gas-phase ion-pair formation e⁻ + InMe(dmp) → InMe⁻ + dmp⁺ (rearranged) + e⁻, dmp: 3-dimethylaminopropyl / r²SCAN-D4//ωB97X-D3(BJ) (remark: not checked against measurements) / reaction threshold energy from thermochemistry at 0 K 6.33 eV
fcc gold, Cd at a substitutional site / PBEsol (remark: this method missed its lab check) / principal value of the isotropic elastic dipole tensor, P (positive = expansive) 2.0 eV
a-HfO2 with a surface OH coverage of 6.7 per nm², reaction Hf(NEtMe)4 → HfC12H32N4(H)* (in which the surface's O-H bond parts, with what it took from the surface in brackets; Hf(NEtMe)4 = tetrakis(ethylmethylamido)hafnium) at a full inhibitor layer of aniline (bound by aniline + OH* → C6H6N* + H2O; 4.2 per nm²), lateral cell area: 1.19 nm² / optB88-vdW//r²SCAN+rVV10 (remark: not checked against measurements; a surface atom is drawn up, over an unknown barrier; an unconfirmed saddle; one patch of a glass that a learned potential made) / ETS relative to the separated reactants 0.82 eV / inhibitor-induced shift in transition-state energy (inhibited minus uninhibited surface, each at its best site) 2.56 eV
α-quartz SiO2 in P3221, Be on Si's site, in its lowest form at each charge / r2SCAN (remark: the spin is unsure; depends on the cell's size; not checked against measurements) / algebraically smallest eigenvalue of Pij, the elastic dipole tensor, in the 0 charge state (positive if the crystal expands) -9.2 eV / second-largest principal component of the elastic dipole tensor for charge state 0 (positive if the defect expands the lattice) 4.4 eV / elastic dipole tensor, max. principal value (q = 0, > 0 for expansion) 9.8 eV
gas-phase dissociative electron attachment e⁻ + PdCp(NH2) → Pd(NH2) + Cp⁻ / PBE0-D3(BJ)//ωB97X-D3(BJ) (remark: not checked against measurements) / reaction threshold energy from thermochemistry at 0 K 0.48 eV
*CH2CCHCCH → *CH2CCH + *CHC on the Al-terminated (100) facet of RuAl / RPBE//rev-vdW-DF2 (remark: not checked against measurements) / reaction energy at infinite separation of the adsorbed species 0.42 eV
gas-phase dissociative electron attachment e⁻ + GeH3(NEtMe) → GeH3 + NEtMe⁻ / PBE0-D3(BJ)//ωB97X-D3(BJ) (remark: not checked against measurements) / reaction threshold energy from thermochemistry at 0 K 2.34 eV
(001)-stacked superlattice of MgO and BeO, both in the sodium chloride structure, 2 and 1 cation planes in turn, stress-free, space group Cc, pseudocubic axes a ≤ b / PBEsol (remark: the same calculation in PBEsol on the r2SCAN+rVV10 structure missed its lab check; the rock-salt cell is probably only metastable; functionals give different forms of the rock-salt cell; functionals give different space groups) / optical dielectric constant along the a axis 3.14 / electronic dielectric constant ε∞ along b 3.16 / electronic (ion-clamped) permittivity along c 3.26